| Crystal | Space group | Theory | Calculated least direct gap by G0W0 with spin-orbit coupling [eV] | Calculated excess of the least direct gap over the band gap by G0W0 with spin-orbit coupling [eV] |
|---|---|---|---|---|
| Cd₄BeTe₅ | I-4, no. 82 | G₀W₀@r2SCAN (with r2SCAN's spin-orbit coupling added) | 1.96 | 0.00 |